First-principles data

trimethylsilylated α-cristobalite SiO2(101) (2.4 OSiMe3/nm², 2.4 OH/nm²), Al atom (bonded to H and 2 C, and to O of the surface) of intact adsorbed AlHMe2, coverage 0.61 per nm² by r²SCAN+rVV10 (remark: one of several forms of this termination) => Al–H bond length 1.61 angstrom, shortest Al–C bond length 1.97 angstrom, maximum bond distance r_max(Al–C) 1.98 angstrom, Al(adsorbate)-O(surface) bond distance 1.99 angstrom, vertical distance above the highest heavy atom of the adsorbate-free surface -1.8 angstrom